Relaxed structures from a DFT study of cleavage through a sheet of As on Ir sites in the (111) plane of Ir (Fm-3m); 3.91 As per nm² or 1 per 4 primitive cells of the plane, neutral cell, cut between atomic planes 2.22 Å apart

They can include metastable forms, forms that only their symmetry keeps from distorting, and reference structures, such as a clean host or a free molecule. Many lattices were held, and may come from another functional. Learned potentials proposed many of the starting structures, and made any amorphous part.

A slab (1 As and 27 Ir atoms), relaxed in r2SCAN with the first 4 atoms held:
28
Lattice="5.4355 0 0 2.7177 4.7073 0 0 0 25.8" pbc="T T F"
Ir 1.359 0.784 12.907
Ir 4.077 0.784 12.907
Ir 2.718 3.137 12.907
Ir 5.436 3.137 12.907
Ir 1.359 0.784 6.302
Ir 4.077 0.785 6.299
Ir 2.719 3.137 6.299
Ir 5.435 3.137 6.299
Ir 2.717 1.57 8.463
Ir 5.434 1.566 8.463
Ir 4.079 3.922 8.463
Ir 6.795 3.922 8.464
Ir 2.718 0.001 10.674
Ir 1.357 2.351 10.674
Ir 4.077 2.353 10.672
Ir 2.72 4.706 10.674
Ir 2.722 1.568 15.131
Ir 5.434 1.572 15.131
Ir 4.075 3.918 15.131
Ir 6.795 3.922 15.107
Ir 2.725 0.01 17.309
Ir 6.781 2.353 17.309
Ir 2.724 4.695 17.309
Ir 4.077 2.353 17.404
Ir 4.419 0.785 19.539
Ir 2.548 2.84 19.539
Ir 5.263 3.433 19.539
As 1.359 0.784 20.174

A periodic cell of the crystal with a sheet of the guest (Ir27As), relaxed in r2SCAN:
{"group": "R-3m", "cell": {"a": 5.435, "c": 46.766}, "sites": [["As", "3a", 0, 0, 0], ["Ir", "6c", 0, 0, 0.143], ["Ir", "6c", 0, 0, 0.2861], ["Ir", "6c", 0, 0, 0.4294], ["Ir", "9e", 0, 0.5, 0], ["Ir", "18h", 0.0001, 0.5, 0.4286], ["Ir", "18h", 0.0003, 0.5001, 0.1428], ["Ir", "18h", 0.0022, 0.5011, 0.2853]]}
